Formula  Space group  Case  Theory  Result
LuScTe2BrCl  Pmm2  +3% biaxial strain in the (001) plane  PET-OMAD-S+D3(BJ) (machine-learned potential)  volume 29.8 Å³ per atom
Mg6AgSn  No. 123  on the lattice of Mg6InSn  PBEsol  density of states within about 0.2 eV of the Fermi level 0.371 states/eV per atom
Mo2RuRh3Si2  I4mm  -1.6% uniaxial strain along [110]  PBEsol  density of states within about 0.2 eV of the Fermi level 0.459 states/eV per atom; energy relative to the unstrained cell 4.856 meV/atom; uniaxial stress, positive in tension -7.689 GPa
La2SbSe  No. 166  -  PBEsol  phonon-limited resistivity at 300 K 26.9 μΩ cm
ordered Ta0.5Nb0.5Mo3  No. 38  -  TPSS  density of states within about 0.2 eV of the Fermi level 0.513 states/eV per atom
ZnHfN2  No. 122  +2.4% biaxial strain in the (001) plane  r²SCAN+D3(BJ)  energy relative to the unstrained cell 6.814 meV/atom; mean in-plane stress, positive in tension 3.318 GPa
La2SeF2Cl2  No. 166  -  r²SCAN+D3(BJ)  formation energy -3.38 eV per atom
PbMg2ZnSeTe3  No. 38  on the lattice of HgMg2ZnSeTe3  LDA  calculated band gap 0.00 eV